Co2CuY in No. 160 was studied in r2SCAN, where its orbital-resolved DOS at E_F for Y 4d (eV⁻¹ per Y atom) equals 0.51, its orbital-resolved DOS at E_F for Co 3d (eV⁻¹ per Co atom) equals 0.42 and its orbital-resolved DOS at E_F for Cu 3d (eV⁻¹ per Cu atom) equals 0.10.